DFT results

* In(OH)$_2$(H$_2$O)–PH$_2$ + H2O (aqueous In–P cleavage, InP cluster model), no further explicit waters, etchant at 1 mol/L, hydrolysis: r2SCAN-D4/SMD//B3LYP-D4 (remark: this method missed its lab check; a lower path may exist; the metal has fewer neighbors than in many solids, so may react far more easily than its film; the metal may hold too few waters; ωB97M-V's barriers on metals are below measured ones) Δ‡G at 25 °C (greatest increase from the reactants or any preceding local minimum) 113.0 kJ mol⁻¹, base-10 logarithm of the per-bond Eyring rate (s⁻¹) in neat water at 25 °C -7.0
* splitting of the silicon–hydrogen bond of Si(GeH$_3$)(OH)$_2$–H (a cluster mimicking SiGe) by HF dissolved in water, 3 further explicit waters, etchant at 1 mol/L, associative path: LC-ωPBE-D3(BJ)/SMD//B3LYP-D4 (remark: this method missed its lab check) Δ‡G at 25 °C (greatest increase from the reactants or any preceding local minimum) 72.4 kJ mol⁻¹, decadic logarithm of the Eyring–Polanyi rate per bond in s⁻¹ at 25 °C with etchant at 1 mol dm⁻³ 0.1
* the aqueous cleavage of the Ga-O bond of [Ga(OH)3-OSi(OH)3]⁻ (a cluster model of a silicate of Ga) by water, 3 further explicit waters, in pure water, hydrolysis: ωB97M-V/SMD//B3LYP-D4 (remark: this method missed its lab check; the metal has fewer neighbors than in many solids, so may react far more easily than its film; the metal may hold too few waters; ωB97M-V's barriers on metals are below measured ones; forms with a further bridge, which can be much lower, were left out) Δ‡G at 25 °C (greatest increase from the reactants or any preceding local minimum) 72.7 kJ mol⁻¹, base-10 logarithm of the per-bond Eyring rate (s⁻¹) in neat water at 25 °C 0.1
* HF-mediated Ge–S bond scission in the GeS$_2$ model cluster GeH$_2$(OH)-SGeH$_3$ in water, 3 further explicit waters, etchant at 1 mol/L, an alternative to the lowest path found, associative path: r2SCAN-D4/SMD//B3LYP-D4 (remark: this method missed its lab check) Δ‡G at 25 °C (greatest increase from the reactants or any preceding local minimum) 62.8 kJ mol⁻¹
* oxidation of Ge(GeH$_3$)(SiH$_3$)(OH)-GeH$_3$ (a cluster analogue of SiGe) at its Ge-Ge linkage by H$_2$O$_2$ in aqueous media, 3 further explicit waters, etchant at 1 mol/L, an alternative to the lowest path found, one-step oxidation: LC-ωPBE-D3(BJ)/SMD//B3LYP-D4 (remark: this method missed its lab check; ωB97M-V's barriers for Ge and SiGe are far above those from measured etch rates) Δ‡G at 25 °C (greatest increase from the reactants or any preceding local minimum) 191.1 kJ mol⁻¹
* Si nitride Si-N bond cleavage by F⁻ (Si(OH)F$_2$-NHSiH$_3$ cluster, water as solvent), 3 further explicit waters, etchant at 1 mol/L, an alternative to the lowest path found, associative path: LC-ωPBE-D3(BJ)/SMD//B3LYP-D4 (remark: this method missed its lab check; ωB97M-V's Si-N barriers are far below those from measured etch rates) Δ‡G at 25 °C (greatest increase from the reactants or any preceding local minimum) 63.0 kJ mol⁻¹
* aqueous SiH(GeH$_3$)(OH)-GeH$_3$ + HF$_2$⁻ reaction (Si–Ge cleavage, SiGe cluster model), 3 further explicit waters, etchant at 1 mol/L, associative path: ωB97M-V/SMD//B3LYP-D4 (remark: this method missed its lab check; a lower path may exist; ωB97M-V's barriers for Ge and SiGe are far above those from measured etch rates) Δ‡G at 25 °C (greatest increase from the reactants or any preceding local minimum) 47.0 kJ mol⁻¹, decadic logarithm of the Eyring–Polanyi rate per bond in s⁻¹ at 25 °C with etchant at 1 mol dm⁻³ 4.6, log k$_2$ (Eyring, per bond, k$_2$ in M⁻¹ s⁻¹, 25 °C, infinite dilution) 4.6
* HCl-mediated Ga–Sb bond scission in the GaSb model cluster Ga(OH)$_2$(H$_2$O)-SbH$_2$ in water, 3 further explicit waters, etchant at 1 mol/L, its parts already together, a path on which the metal first binds the new group: ωB97M-V/C-PCM//B3LYP-D4 (remark: this method missed its lab check; the metal has fewer neighbors than in many solids, so may react far more easily than its film; the metal may hold too few waters; ωB97M-V's barriers on metals are below measured ones) Δ‡G at 25 °C (greatest increase from the reactants or any preceding local minimum) 114.0 kJ mol⁻¹, log10 of the reaction rate per bond in 1/s from the Eyring equation at 25 °C with the preassociated etchant complex at 1 M -7.2
* HF-mediated Si–Ge bond scission in the SiGe model cluster SiH(GeH$_3$)(OH)-GeH$_3$ in water, 3 further explicit waters, etchant at 1 mol/L, associative path: LC-ωPBE-D3(BJ)/SMD//B3LYP-D4 (remark: this method missed its lab check; ωB97M-V's barriers for Ge and SiGe are far above those from measured etch rates) Δ‡G at 25 °C (greatest increase from the reactants or any preceding local minimum) 85.9 kJ mol⁻¹, decadic logarithm of the Eyring–Polanyi rate per bond in s⁻¹ at 25 °C with etchant at 1 mol dm⁻³ -2.3
* Ge–O bond cleavage in Ge(OH)$_3$-OGe(OH)$_3$ (GeO$_2$ cluster model) by acetic acid in aqueous solution, 3 further explicit waters, etchant at 1 mol/L, associative path: ωB97M-V/C-PCM//B3LYP-D4 (remark: this method missed its lab check) Δ‡G at 25 °C (greatest increase from the reactants or any preceding local minimum) 59.1 kJ mol⁻¹, decadic logarithm of the Eyring–Polanyi rate per bond in s⁻¹ at 25 °C with etchant at 1 mol dm⁻³ 2.4
* aqueous oxidation of the Si-Si bond of Si(OH)-Si under the dimer of a nine-atom cage cut from Si(100) and capped with H (a cluster model of silicon) by H2O2, 3 further explicit waters, etchant at 1 mol/L, multistep oxidation: ωB97M-V/C-PCM//B3LYP-D4 (remark: this method missed its lab check) Δ‡G at 25 °C (greatest increase from the reactants or any preceding local minimum) 97.7 kJ mol⁻¹, decadic logarithm of the Eyring–Polanyi rate per bond in s⁻¹ at 25 °C with etchant at 1 mol dm⁻³ -4.3
* aq. Br$_2$ oxidation of InCl$_2$(H$_2$O)-PH$_2$ (In-P bond, InP cluster model), 3 further explicit waters, etchant at 1 mol/L, multistep oxidation: ωB97M-V/SMD//B3LYP-D4 (remark: this method missed its lab check; rough, as its top isn't a saddle; the metal has fewer neighbors than in many solids, so may react far more easily than its film; the metal may hold too few waters; ωB97M-V's barriers on metals are below measured ones) Δ‡G at 25 °C (greatest increase from the reactants or any preceding local minimum) 23.5 kJ mol⁻¹, decadic logarithm of the Eyring–Polanyi rate per bond in s⁻¹ at 25 °C with etchant at 1 mol dm⁻³ 8.7
* silicon nitride wet-etch step in which water, aided by H3PO4, cleaves the Si-N bond of the model cluster Si(OH)3-NHSi(OH)3 in aqueous solution, associative attack at 1 molar etchant, with 3 more water molecules included explicitly: ωB97M-V/SMD//B3LYP-D4 (remark: this method missed its lab check; ωB97M-V's Si-N barriers are far below those from measured etch rates) Δ‡G at 25 °C (greatest increase from the reactants or any preceding local minimum) 45.1 kJ mol⁻¹, decadic logarithm of the Eyring–Polanyi rate per bond in s⁻¹ at 25 °C with etchant at 1 mol dm⁻³ 4.9, log k$_2$ (Eyring, per bond, k$_2$ in M⁻¹ s⁻¹, 25 °C, infinite dilution) 4.9
* attack of OH⁻ in water that splits the Si–O bond of the anionic borosilicate glass model cluster [SiF$_3$–OB(OH)$_3$]⁻, 3 further explicit waters, etchant at 1 mol/L, a second alternative to the lowest path found, associative path: ωB97M-V/C-PCM//B3LYP-D4 (remark: this method missed its lab check; continuum solvation is poor at so high a charge) Δ‡G at 25 °C (greatest increase from the reactants or any preceding local minimum) 64.4 kJ mol⁻¹
* the aqueous cleavage of the Si-N bond of Si(OH)3-NHSi(OH)3 (a cluster model of silicon nitride) by H3PO4, 3 further explicit waters, etchant at 1 mol/L, associative path: PBE0-D3(BJ)/SMD//B3LYP-D4 (remark: this method missed its lab check; ωB97M-V's Si-N barriers are far below those from measured etch rates) Δ‡G at 25 °C (greatest increase from the reactants or any preceding local minimum) 34.1 kJ mol⁻¹, decadic logarithm of the Eyring–Polanyi rate per bond in s⁻¹ at 25 °C with etchant at 1 mol dm⁻³ 6.8
* aq. H$_2$O$_2$ oxidation of Ge(SiH$_3$)(OH)$_2$-SiH$_3$ (Ge-Si bond, SiGe cluster model), 3 further explicit waters, etchant at 1 mol/L, multistep oxidation: r2SCAN-D4/SMD//B3LYP-D4 (remark: this method missed its lab check; ωB97M-V's barriers for Ge and SiGe are far above those from measured etch rates) Δ‡G at 25 °C (greatest increase from the reactants or any preceding local minimum) 68.3 kJ mol⁻¹, decadic logarithm of the Eyring–Polanyi rate per bond in s⁻¹ at 25 °C with etchant at 1 mol dm⁻³ 0.8
* breaking of the Si–O bond by an aqueous HF$_2$⁻ ion in a Si(NH$_2$)$_2$(OH)-OSiH$_3$ cluster representing silicon oxynitride, 3 further explicit waters, etchant at 1 mol/L, a second alternative to the lowest path found, associative path: LC-ωPBE-D3(BJ)/SMD//B3LYP-D4 (remark: this method missed its lab check) Δ‡G at 25 °C (greatest increase from the reactants or any preceding local minimum) 83.4 kJ mol⁻¹
* water-induced Si–Si bond scission in the Si(SiH$_3$)(OH)F-SiH$_3$ cluster model of silicon in aqueous solution, 3 further explicit waters, in pure water, an alternative to the lowest path found, associative path: ωB97M-V/SMD//B3LYP-D4 (remark: this method missed its lab check) Δ‡G at 25 °C (greatest increase from the reactants or any preceding local minimum) 82.6 kJ mol⁻¹
* H$_3$PO$_4$-mediated Ge–O bond scission in the GeO$_2$ model cluster Ge(OH)F$_2$-OGe(OH)$_3$ in water, 3 further explicit waters, etchant at 1 mol/L, associative path: LC-ωPBE-D3(BJ)/SMD//B3LYP-D4 (remark: this method missed its lab check) Gibbs free energy barrier at 25 °C (largest rise from the reactants or any preceding minimum, including off-path minima) 35.0 kJ mol⁻¹, decadic logarithm of the Eyring–Polanyi rate per bond in s⁻¹ at 25 °C with etchant at 1 mol dm⁻³ 6.7
* aqueous cleavage of the Si-H bond of Si-H at a corner of a ten-atom cage cut from silicon and capped with H, as on a (111) face (a cluster model of silicon) by water, 3 further explicit waters, in pure water, associative path: ωB97M-V/C-PCM//B3LYP-D4 (remark: this method missed its lab check) Δ‡G at 25 °C (greatest increase from the reactants or any preceding local minimum) 157.9 kJ mol⁻¹, base-10 logarithm of the per-bond Eyring rate (s⁻¹) in neat water at 25 °C -14.9
* the aqueous cleavage of the Si-H bond of Si(OH)3-H by HF2⁻, 3 further explicit waters, etchant at 1 mol/L, associative path: PBE0-D3(BJ)/SMD//B3LYP-D4 (remark: this method missed its lab check) Δ‡G at 25 °C (greatest increase from the reactants or any preceding local minimum) 54.3 kJ mol⁻¹, decadic logarithm of the Eyring–Polanyi rate per bond in s⁻¹ at 25 °C with etchant at 1 mol dm⁻³ 3.3
* the aqueous cleavage of the Ga-O bond of Ga(OH)2(H2O)-OIn(OH)2(H2O) (a cluster model of an oxide of In, Ga, Zn or Sn, such as IGZO or ITO) by H2O2 (keeping its O-O bond), 3 further explicit waters, etchant at 1 mol/L, a path on which the metal first binds the new group: ωB97M-V/C-PCM//B3LYP-D4 (remark: this method missed its lab check; the metal has fewer neighbors than in many solids, so may react far more easily than its film; the metal may hold too few waters; ωB97M-V's barriers on metals are below measured ones; forms with a further bridge, which can be much lower, were left out) Δ‡G at 25 °C (greatest increase from the reactants or any preceding local minimum) 42.9 kJ mol⁻¹, decadic logarithm of the Eyring–Polanyi rate per bond in s⁻¹ at 25 °C with etchant at 1 mol dm⁻³ 5.3
* aqueous Ge(OH)$_3$-SnH$_3$ + F⁻ reaction (Ge–Sn cleavage, GeSn cluster model), 3 further explicit waters, etchant at 1 mol/L, associative path: LC-ωPBE-D3(BJ)/SMD//B3LYP-D4 (remark: this method missed its lab check) Δ‡G at 25 °C (greatest increase from the reactants or any preceding local minimum) 120.0 kJ mol⁻¹, decadic logarithm of the Eyring–Polanyi rate per bond in s⁻¹ at 25 °C with etchant at 1 mol dm⁻³ -8.2
* Si-N bond breaking by acid hydrolysis (H$_3$O⁺ in water, Si3N4 cluster model Si(NH$_2$)$_2$(OH)-NHSiH$_3$), 3 further explicit waters, etchant at 1 mol/L, an alternative to the lowest path found, associative path: ωB97M-V/SMD//B3LYP-D4 (remark: this method missed its lab check; ωB97M-V's Si-N barriers are far below those from measured etch rates) Δ‡G at 25 °C (greatest increase from the reactants or any preceding local minimum) 79.1 kJ mol⁻¹